Simulation summary

Sc3VO4Cl4 in Fmm2 by HSE06+D3(BJ) → magnetic moment per atom 0.2 μB per atom
cubic MnZrF6, biaxial ε∥ = +0.5%, (001) plane by PBEsol+U → magnetic moment per atom 0.6 μB per atom
Mn5S2Te3 in R3m by DFT-HSE06 (remark: not the ground state) → magnetic moment per atom 2.5 μB per atom
TmAgSe2 in P-421m by DFT-PBEsol → magnetic moment per atom 0.5 μB per atom
L10 MnPd, uniaxial [001] strain of +3% by HSEsol → magnetic moment per atom 0.0 μB per atom
ZrV5O3 in P31m, using the ZrAg5O3 cell parameters by DFT-r2SCAN → magnetic moment per atom 1.2 μB per atom
NiGa2S4 in C2/m, uniaxial [010] strain of -3% by DFT-HSE06 → magnetic moment per atom 0.0 μB per atom
Zr2CoRh in P4/mmm by AM05 → magnetic moment per atom 0.0 μB per atom